First-principles data

Hf₂Au intermetallic (I4/mmm), neutral vacant Hf site, under -0.75% of biaxial strain in the (001) plane, 27-atom cell, Hf-rich | DFT (PBE) (remark: doubtful: it includes the strain energy of another functional's geometry) | formation energy: 3.26 eV